1. W2TiTe6 [P-6m2]: rVV10 calculated band-gap energy 0.00 eV
2. Lu2AsBi [#129]: SOGGA11 volume 31.2 Å³/atom
3. C6H4S4 [P-1], at 1 GPa: HSE06+D3(BJ) calculated E_g^dir 2.518 eV, hole effective mass (harmonic mean over directions) 1.997 m₀
4. Al6CoGe2 [#174], -3% uniaxial strain along [11-20]: r2SCAN calculated band-gap energy 0.00 eV
5. Mo2LaSi2C [#123]: MACE-MPA-0 (machine-learned potential) volume 16.7 Å³/atom
6. In2Ti6O [#164], started as P-3m1: PBEsol+DMFT largest screened d-shell local moment in the paramagnetic phase 0.290 μ_B, instantaneous d-shell moment (maximum over sites) 1.671 μ_B, QP mass enhancement 1.377
7. scheelite-type NaO4I [#88], +1% biaxial strain in the (001) plane: HSE06@PBE calculated band-gap energy 3.93 eV
8. XeF4 [I4/m], at 2 GPa: r2SCAN+D3(BJ) (remark: without LO-TO splitting) highest Γ-point phonon frequency 538 cm^-1
9. Sb2SSeTe [#12], -3% biaxial strain in the (100) plane: PET-OMat-S+D3(BJ) (machine-learned potential) volume 26.7 Å³/atom
10. Mg4Pd2Y3 [#12], on the lattice of Y3Pd2Zn4: r2SCAN calculated band-gap energy 0.00 eV
11. In4SiS4 [#9]: mBEEF hole effective mass (harmonic mean over directions) 0.286 m₀
12. K3SbO4 [#218], -1.5% biaxial strain in the (001) plane: SCAN electron band mass 0.49 m₀
13. C6Br6 [P21/c], -0.75% biaxial strain in the (100) plane: r2SCAN50 calculated E_g^dir 6.322 eV
14. In2Ag4Au3 [#12]: r2SCAN Debye temperature from elastic constants 171.6 K
15. C6H8N2O2Te [#14]: HSE06+D3(BJ) electron band mass 1.37 m₀
16. RuAlNb [#51]: r2SCAN density of states N(E) averaged over approximately E_F ± 0.4 eV 0.636 states/eV per atom, shear modulus (VRH average) 76.78 GPa, Young's modulus (Voigt–Reuss–Hill average) 202.3 GPa, Poisson's ratio (Voigt–Reuss–Hill average) 0.317, polycrystalline longitudinal sound velocity 6.026 km s⁻¹, v_t (polycrystal) 3.118 km s⁻¹